Computed values

MgTiO3 (magnesium titanate) (P4mm, no. 99), on the lattice of MgHfO3; PBEsol (remark: doubtful); hole conductivity effective mass (directional harmonic mean) 1.735 m_e
Li2RuBr6 (R-3, no. 148); rev-vdW-DF2 (remark: without LO-TO splitting); top zone-centre optical mode 280 cm⁻¹
CaMnSb2 (P4/nmm, no. 129), -1.5% biaxial strain in the (001) plane; HSE06; max. atomic spin moment ms 4.269 Bohr magnetons
Mg2CdGeS4 (Cm, no. 8), +3% biaxial strain in the (001) plane; LDA (remark: doubtful: the gap is so narrow that the bands may be crossed or inverted); theoretical VBM–CBM gap 0.09 eV
WMoS2Se2 (P-6m2); r2SCAN+D3(BJ); electron effective mass 0.59 m_e
SrCu2SiS4 (P-42c, no. 112), at 4.5 GPa; PBEsol; hole conductivity effective mass (directional harmonic mean) 1.221 m_e
Ba4YSbSe8 (Cmmm); PBEsol; V/N 31.9 Å3/atom
Ce2CN2O2 (P-3m1); HSE06; total magnetic moment per atom 0.29 μ_B/atom
Zr3TiPd12 (P-3m1, no. 164); r2SCAN; D(E) averaged from about 0.4 eV below to about 0.4 eV above EF 0.256 states/eV per atom
PbGe2SeTe2 (I4/mmm, no. 139); LDA; electron effective mass 0.12 m_e
Ce2CuO4 (I4/mmm, no. 139); PBEsol; ρ_calc 7.495 g/cm^3; average nearest-neighbor distance 2.170 Å; cell parameter a 3.919 Å; cell length c 11.77 Å; average Ce-site bond length (4 nearest neighbors) 2.327 Å
YLuCr2O8 (I-4m2, no. 119), spins alternating (001) planes; optB86b-vdW; D(E) averaged from about 0.4 eV below to about 0.4 eV above EF 0.443 states/eV per atom; max. atomic spin moment ms 0.812 Bohr magnetons
Hf3Zr2WN6 (P3m1, no. 156); r2SCAN; formation enthalpy -1.52 eV atom⁻¹
TeP2 (P-3m1, no. 164), at 1 GPa; r2SCAN+D3(BJ); V/N 20.5 Å3/atom
Zr3Pb3C4Ge2 (Pmm2, no. 25); PET-OMAD-S (machine-learned potential); formation enthalpy 0.72 eV atom⁻¹
Zr2MnSi2 (C2/m); PBEsol; lowest zone-center optical phonon frequency (negative if imaginary) 120.0 cm⁻¹
PdAuSb4 (P4/mmm, no. 123); r2SCAN; V/N 25.2 Å3/atom
CrMnPt6 (P4/mmm), -1% biaxial strain in the (110) plane; PBEsol+DMFT; largest long-lived d-shell local moment in the paramagnetic state 3.957 Bohr magnetons; largest unscreened (instantaneous) d-shell local moment 4.063 Bohr magnetons
Zr2Ti2Mo3N7 (R3m, no. 160); r2SCAN; D(E) averaged from about 0.4 eV below to about 0.4 eV above EF 0.494 states/eV per atom
CdMg5SSe5 (P3m1, no. 156); PBEsol; elastic stiffness coefficient c33 73.29 GPa; elastic stiffness coefficient c44 13.59 GPa; ν_VRH 0.365; polycrystalline longitudinal sound velocity 4.448 km s⁻¹; shear sound speed (polycrystalline) 2.052 km s⁻¹; Debye temperature from elastic constants 232.8 K
Mn8Zn (I4/mmm); PBEsol (remark: doubtful); D(E) averaged from about 0.2 eV below to about 0.2 eV above EF 1.464 states/eV per atom; max. atomic spin moment ms 1.351 Bohr magnetons
Mn2FePb (P4/mmm, no. 123); LDA; D(E) averaged from about 0.2 eV below to about 0.2 eV above EF 1.094 states/eV per atom; mean Fermi speed 1.696 10⁵ m/s; spin polarization near the Fermi level -13.01 %; max. atomic spin moment ms 2.566 Bohr magnetons; magnetocrystalline anisotropy energy (MAE, easy axis positive) -0.177 meV atom⁻¹; Ku -1.944 MJ/m³
LiRuPb2O6 (I4/m, no. 87); LDA; D(E) averaged from about 0.2 eV below to about 0.2 eV above EF 0.348 states/eV per atom
TaMnPd6 (P4/mmm), at 5 GPa; PBEsol; total magnetic moment per atom 0.56 μ_B/atom
MnGa2Al6 (P-62m, no. 189), +1% uniaxial strain along [0001]; PBEsol; theoretical VBM–CBM gap 0.00 eV
Ti4Ru6Bi2SbAs (Cm, no. 8), -1% biaxial strain in the (001) plane; r2SCAN; distance from Sb to its farthest first-shell neighbor 3.113 Å; strain perpendicular to the (001) plane 0.909 %
Ba3SrSn2O8 (Amm2, no. 38); r2SCAN; V/N 16.1 Å3/atom
PtAs (P63/mmc, no. 194); PBEsol; V/N 17.6 Å3/atom
Y4GaInN6 (C2/m, no. 12); PET-OMat-S (machine-learned potential) (remark: without LO-TO splitting); top zone-centre optical mode 565 cm⁻¹
CuInOTe (P4/nmm); MACE-MPA-0 (machine-learned potential); formation enthalpy -0.67 eV atom⁻¹
HfTi2Se6 (C2/m, no. 12); r2SCAN+D3(BJ); ρ_calc 5.850 g/cm^3; average nearest-neighbor distance 2.562 Å; cell parameter a 16.23 Å; unit-cell parameter b 3.618 Å; cell length c 7.545 Å; conventional-cell β 106.5 °
Sr2GaSe4 (P21/c); r2SCAN; theoretical VBM–CBM gap 1.17 eV